Computed values

Calculations on titanium aluminum selenide (Ti2AlSe4) [Fd-3m, no. 227] (at 9 GPa) with DFT (PBEsol) (remark: doubtful) yield a total magnetic moment per atom of 0.1 μ_B/atom.
With AM05, we obtain for double perovskite La2CrFeO6 [R-3] (-2% uniaxial strain along [0001]) (remark: not the ground state) a total magnetic moment per atom of 0.7 μ_B/atom.
Calculations on FeSrCO2 [P4/mmm, no. 123] (+1.5% uniaxial strain along [001], other dimensions held) with DFT (PBEsol) yield a total magnetic moment per atom of 0.3 μ_B/atom.
Calculations on Co3NiCu2 [Cm] (+2% uniaxial strain along [010]) with DFT (PBE) yield a total magnetic moment per atom of 0.9 μ_B/atom.
Calculations on cerium ruthenium aluminum oxide (Ce2RuAlO6) [P4/mmm, no. 123] with DFT (PBE) yield a total magnetic moment per atom of 0.1 μ_B/atom.
With r2SCAN meta-GGA, we obtain for chromium disulfide (CrS2) [P-3m1, no. 164] (+1.6% biaxial strain in the (0001) plane) a total magnetic moment per atom of 0.7 μ_B/atom.
With DFT (PBE), we obtain for intermetallic MnPdPt2 [P4mm, no. 99] (on the lattice of MnPdCo2) a total magnetic moment per atom of 0.9 μ_B/atom.
With DFT (PBEsol), we obtain for lithium manganese chromium oxide (Li2MnCr3O8) [P6_3mc, no. 186] (on the lattice of Li2MnV3O8) a total magnetic moment per atom of 0.8 μ_B/atom.
Calculations on strontium chromium oxide (Sr4Cr2O7) [Cmce, no. 64] with r2SCAN meta-GGA yield a total magnetic moment per atom of 0.0 μ_B/atom.
With r2SCAN meta-GGA, we obtain for intermetallic CoNi2Cu2 [R3m, no. 160] a total magnetic moment per atom of 0.6 μ_B/atom.
Calculations on Co5B3O9F [Cm] with r2SCAN meta-GGA yield a total magnetic moment per atom of 0.2 μ_B/atom.
Calculations on iron cobalt boride (FeCoB2) [Pmc2_1, no. 26] (+1.6% uniaxial strain along [001]) with DFT (PBE) yield a total magnetic moment per atom of 0.3 μ_B/atom.